| Crystal | Symmetry | System | Method | Remark | Result |
|---|---|---|---|---|---|
| CaMgGe2O6 | C2/c, no. 15 | point defect Mn_Mg, in the growth that favours it most | r²SCAN with HSE06 band edges | - | formation energy with Fermi level in mid gap -0.32 eV |
| (221) BiMg2VO6 surface | Cmcm, no. 63 | top layer a half layer of O, then a half layer of O and O | DFT-r2SCAN | - | outer atoms move out from slab middle (O) -0.60 Å |
| cubic gallium arsenide | - | point defect K_i, in the growth that favours it most | r²SCAN with HSE06 band edges | - | formation energy with Fermi level at valence band top (charge 0) 4.22 eV |
| TmPtSb | F-43m | N on Sb's site | r²SCAN with HSE06 band edges | further charges may be stable; 4f levels left out | transition level above valence band (-1/-2) 0.47 eV; transition level below conduction band (-1/-2) 0.14 eV |